First-principles data

Calculations on polar orthorhombic (Pca21) ZrO<sub>2</sub> ((011) film, equibiaxial strain -3%, single domain, long axis labelled 1, polarization axis labelled 3 with its sense taken from the fluorite parent) with r²SCAN+rVV10 yield a clamped-ion piezoelectric constant e33 of 0.68 C/m², an internal-strain part of the piezoelectric constant e33 of -2.91 C/m² and a clamped-ion elastic constant C33 of 456 GPa. Calculations on wurtzite Al<sub>0.75</sub>Sc<sub>0.25</sub>N with 8.33% Ca and 8.33% Ti on the cation sublattice (zero stress, one Al<sub>28</sub>Sc<sub>12</sub>Ti<sub>4</sub>Ca<sub>4</sub>N<sub>48</sub> special quasirandom structure (SQS), single-domain) with r²SCAN+rVV10 yield a clamped-ion piezoelectric constant e33 of -0.54 C/m², an internal-strain part of the piezoelectric constant e33 of 2.92 C/m² and a clamped-ion elastic constant C33 of 351 GPa. Calculations on polar orthorhombic (Pca21) ZrO2 with Fe on 6.25% of the cation sites and compensating vacancies on 1.56% of the O sites (stress-free, one quasi-random Zr30Fe2O63 cell, single domain, axis 1 the long one and 3 along the polarization as counted from fluorite) with r²SCAN+rVV10 yield a clamped-ion piezoelectric constant e33 of 0.62 C/m², an internal-strain part of the piezoelectric constant e33 of -1.93 C/m² and a clamped-ion elastic constant C33 of 423 GPa. Calculations on polar orthorhombic (Pca21) ZrO2 with Mn on 3.12% of the cation sites and compensating vacancies on 1.56% of the O sites (stress-free, one quasi-random Zr31MnO63 cell, single domain, axis 1 the long one and 3 along the polarization as counted from fluorite) with r²SCAN+rVV10 yield a clamped-ion piezoelectric constant e33 of 0.63 C/m², an internal-strain part of the piezoelectric constant e33 of -2.10 C/m² and a clamped-ion elastic constant C33 of 415 GPa. Calculations on Hf<sub>0.5</sub>Zr<sub>0.5</sub>O<sub>2</sub> (polar orthorhombic Pca2₁) doped with Lu on 6.25% of the cation sublattice and charge-balanced by vacancies on 1.56% of O sites (biaxially strained (0%) (111) film, one Hf<sub>15</sub>Zr<sub>15</sub>Lu<sub>2</sub>O<sub>63</sub> special quasi-random supercell, monodomain state, direction 1 the long axis and direction 3 the polar axis, with P measured from fluorite) with r²SCAN+rVV10 yield a clamped-ion piezoelectric constant e33 of 0.60 C/m², an internal-strain part of the piezoelectric constant e33 of -1.87 C/m² and a clamped-ion elastic constant C33 of 431 GPa. Calculations on Hf<sub>0.5</sub>Zr<sub>0.5</sub>O<sub>2</sub> (polar orthorhombic Pca2₁) doped with Sr on 6.25% of the cation sublattice and charge-balanced by vacancies on 3.12% of O sites (biaxially strained (0%) (111) film, one Hf<sub>15</sub>Zr<sub>15</sub>Sr<sub>2</sub>O<sub>62</sub> special quasi-random supercell, monodomain state, direction 1 the long axis and direction 3 the polar axis, with P measured from fluorite) with r²SCAN+rVV10 yield a clamped-ion piezoelectric constant e33 of 0.54 C/m², an internal-strain part of the piezoelectric constant e33 of -2.01 C/m² and a clamped-ion elastic constant C33 of 413 GPa. Calculations on AlN (wurtzite) (coherently strained (0001) film, -1% biaxial, one polarization domain) with r²SCAN+rVV10 yield a clamped-ion piezoelectric constant e33 of -0.48 C/m², an internal-strain part of the piezoelectric constant e33 of 1.82 C/m² and a clamped-ion elastic constant C33 of 495 GPa. With r²SCAN+rVV10, we obtain for wurtzite GaN with 8.33% Mg and 8.33% Hf on the cation sublattice (film orientation (0001), +2% biaxial strain, single quasi-random Ga<sub>40</sub>Mg<sub>4</sub>Hf<sub>4</sub>N<sub>48</sub> supercell, mono-domain) a clamped-ion piezoelectric constant e33 of -0.74 C/m², an internal-strain part of the piezoelectric constant e33 of 2.32 C/m² and a clamped-ion elastic constant C33 of 395 GPa. Calculations on polar orthorhombic (Pca21) ZrO2 with Ce on 6.25% of the cation sites ((001) film at +1% biaxial strain, one quasi-random Zr30Ce2O64 cell, single domain, axis 1 the long one and 3 along the polarization as counted from fluorite) with r²SCAN+rVV10 yield a clamped-ion piezoelectric constant e33 of 0.64 C/m², an internal-strain part of the piezoelectric constant e33 of -2.71 C/m² and a clamped-ion elastic constant C33 of 408 GPa. Calculations on Si-doped polar orthorhombic ZrO<sub>2</sub> (Pca2₁) with Si on 6.25% of cation sites (biaxially strained (-3%) (001) film, one Zr<sub>30</sub>Si<sub>2</sub>O<sub>64</sub> special quasi-random supercell, monodomain state, direction 1 the long axis and direction 3 the polar axis, with P measured from fluorite) with r²SCAN+rVV10 (remark: functionals disagree widely) yield a clamped-ion piezoelectric constant e33 of 0.59 C/m² and an internal-strain part of the piezoelectric constant e33 of -0.58 C/m². Calculations on wurtzite ZnO with Na on 8.33% of the cation sites and Al on 8.33% of the cation sites (stress-free, one quasi-random Zn40Na4Al4O48 cell, single domain) with r²SCAN+rVV10 yield a clamped-ion piezoelectric constant e33 of -0.56 C/m², an internal-strain part of the piezoelectric constant e33 of 1.89 C/m² and a clamped-ion elastic constant C33 of 300 GPa. With r²SCAN+rVV10, we obtain for Y,Ta-codoped polar orthorhombic HfO<sub>2</sub> (Pca2₁) with 3.12% Y and 3.12% Ta on the cation sites (mechanically free, single Hf<sub>30</sub>YTaO<sub>64</sub> SQS, monodomain, long axis as 1, polarization as 3, sign of P taken from the fluorite reference) a clamped-ion piezoelectric constant e33 of 0.62 C/m², an internal-strain part of the piezoelectric constant e33 of -2.05 C/m² and a clamped-ion elastic constant C33 of 453 GPa.